GGA-PBEsol gives CuK2Sb (Cmcm, orthorhombic) (+1% (001) biaxial strain) a me* of 0.40 mₑ.

GGA-PBEsol predicts that Ni2MgO4 (Fd-3m, cubic) has an atomic volume of 9.9 Å³/atom.